{"formula": "cubic Pt", "sg": "Fm-3m", "case": "interstitial N (N_i), under 1 bar of N2, if no compound forms", "xc": "r2SCAN meta-GGA", "remark": "this method missed its lab check on heats of solution; run without spin, though r2SCAN would give the crystal moments", "log10 of the nitrogen solubility (atoms per host atom) at 100 °C": -31.3, "log10 of the nitrogen solubility (atoms per host atom) at 400 °C": -19.3, "log10 of the nitrogen solubility (atoms per host atom) at 800 °C": -13.7}
{"formula": "Al", "sg": "Fm-3m", "case": "interstitial N, under 1 bar each of NH3 and H2, if no compound forms", "xc": "RPBE on rescaled r2SCAN geometries", "remark": "the same calculation in r2SCAN missed its lab check on heats of solution; beyond the dilute limit, so only a formal value", "log10 of the nitrogen solubility (atoms per host atom) at 100 °C": -0.8, "log10 of the nitrogen solubility (atoms per host atom) at 400 °C": 0.2, "log10 of the nitrogen solubility (atoms per host atom) at 800 °C": 0.8}
{"formula": "IrSi", "sg": "Pnma", "case": "interstitial N, under 1 bar of N2, if no compound forms", "xc": "RPBE on rescaled r2SCAN geometries", "remark": "not checked against measurements", "log10 of the nitrogen solubility (atoms per host atom) at 100 °C": -33.7, "log10 of the nitrogen solubility (atoms per host atom) at 400 °C": -20.9, "log10 of the nitrogen solubility (atoms per host atom) at 800 °C": -14.9}
{"formula": "Zr", "sg": "P63/mmc", "case": "N trapped at a vacancy, vacancies in equilibrium, under 1 bar of N2, if no compound forms", "xc": "r2SCAN+rVV10 on rescaled r2SCAN geometries", "remark": "not checked against measurements; a site further from the vacancy may bind it more; beyond the dilute limit, so only a formal value", "log10 of the nitrogen solubility (atoms per host atom) at 100 °C": 14.7, "log10 of the nitrogen solubility (atoms per host atom) at 400 °C": 6.6, "log10 of the nitrogen solubility (atoms per host atom) at 800 °C": 2.9}